formula	symmetry	system	theory	remark	energy of substitution [eV]
In3Al5P8	Cm	Ge substituting for Al (site 4 of 5), 1 in 10	PET-OMat-S (machine-learned potential)	-	1.51
rutile-type silica	-	Si-site Sb (Sb_Si), substitution level 1/8	PET-OMat-S+D3(BJ) (machine-learned potential)	-	7.29
Pb2Sn4Se3Te3	P2/m	Bi substituting for Pb (next to 2 Se and 4 Te), 1 in 4	PET-MAD-S 1.6 (machine-learned potential)	-	0.79
orthorhombic chromium monoboride	-	Cr-site Cu (Cu_Cr), substitution level 1/12	revTPSS	doubtful: it includes the strain energy of another functional's geometry	1.94
Nb3ZrSi2C6	#156	C-site N (N_C) (site 3 of 6), substitution level 1/18	r2SCAN meta-GGA	-	-1.07
cesium hexachlororhenate (Cs2ReCl6)	#225	Re-site Ga (Ga_Re), substitution level 1/4	r2SCAN meta-GGA	-	-0.36
InSbSTe2	#160	Te-site P (P_Te) (next to 3 Sb), substitution level 1/14	rVV10	-	0.74
hexagonal sodium phosphide	-	P-site Si (Si_P), substitution level 1/6	r2SCAN meta-GGA	-	2.64
Al2In4As3Sb3	#156	Sb-site Ge (Ge_Sb) (site 3 of 3), substitution level 1/9	DFT (PBEsol)	-	0.73
barium copper arsenide (BaCu2As2)	#139	As-site Sn (Sn_As), substitution level 1/10	r2SCAN meta-GGA	-	0.71
hcp Ir	P63/mmc	Au substituting for Ir, 1 in 36	DFT (PBEsol)	-	1.31
Zr6CN3	#146	N-site F (F_N) (site 3 of 3), substitution level 1/9	SevenNet-0 (machine-learned potential)	-	-0.60
Be4TeO7	#216	Be-site Sb (Sb_Be), substitution level 1/16	SevenNet-l3i5+D3(BJ) (machine-learned potential)	-	7.16
Sn2S3Se	Imm2	I substituting for Se, 1 in 4	PET-OMat-S (machine-learned potential)	-	0.17
ordered Ge0.5Si0.5O2	#82	Ge-site Ga (Ga_Ge), substitution level 1/5	BLYP+D3(BJ)	doubtful: it includes the strain energy of another functional's geometry	1.60
scandium zinc indium oxide (ScZnInO4)	#160	Zn-site Ga (Ga_Zn), substitution level 1/4	DFT (PBEsol)	-	-0.12